First-principles data

| crystal | space group | system | method | remark | ¹³C isotropic hyperfine parameter a_iso [MHz] | ¹³C anisotropic hyperfine parameter b (A∥ = a + 2b) [MHz] |
|---|---|---|---|---|---|---|
| 4H-SiC | P63mc | vacancy of C next to a vacancy of Si, 4H polytype, charge -1, spin 1/2, on the quasi-cubic site of C and the quasi-cubic site of Si, about Cs symmetry, nucleus: C with 3 Si at 1.78 to 1.81 Å, 3.31 Å from the atom with the most spin, mean of 2 alike | r2SCAN on HSE06 geometries | in a test radical the isotropic part was over 25% off the all-electron value | 30.2 | 9.41 |